Computed values

compound	symmetry	case	method	remark	result
WOCl4(ads) on Si-terminated t-WSi2(112) (O precoverage = 12.1 nm⁻²)	-	1.24 nm² cell	r2SCAN+rVV10//rev-vdW-DF2	the same calculation in rev-vdW-DF2 missed its lab check on clean surfaces; the surface itself rearranges; it may split as it lands; an adsorbed state may be short-lived; may include a further rebuilding of the surface; the clean surface was searched harder than the layer; it binds differently on the clean surface	adsorption energy relative to that on the clean surface (positive = destabilized) 0.85 eV
monoclinic P21/c ZrO2 co-doped with Sr (6.25%) and W (6.25%) on the cation sublattice	-	stress-free, one quasi-random Zr28Sr2W2O64 cell	r2SCAN+rVV10	-	density (ρ) 6.049 g/cc; effective frequency of the polar lattice vibrations 329 1/cm
cubic elemental tantalum	Im-3m	vacancy-mediated Sc diffusion, on Ta's site, paired with a vacancy of Ta	PBEsol on r2SCAN geometries	not checked against measurements	migration barrier in all three dimensions 0.86 eV; highest transition-state energy among the impurity hops, referenced to the ground-state impurity–vacancy complex 0.36 eV; vacancy–solute binding energy, positive for attraction 0.59 eV
3C-SiC	F-43m	Mg on C's site, charge +1, 1 unpaired electron, Mg relaxed off the site, like an interstitial beside a vacancy, no free-carrier scattering	r2SCAN + T-matrix and Boltzmann transport	this method missed its lab check on dopants that give free carriers; the defect's scattering is probably a little low; leaves out scattering by the defect's spin or reorientation; may not be converged in the phonon mesh; rough, as it's largely extrapolated to long waves; rough, as its electronic state depends on the k-points	phononic thermal conductivity at room temperature with 1 × 10²¹ defects per cubic centimetre 48.8 W m⁻¹ K⁻¹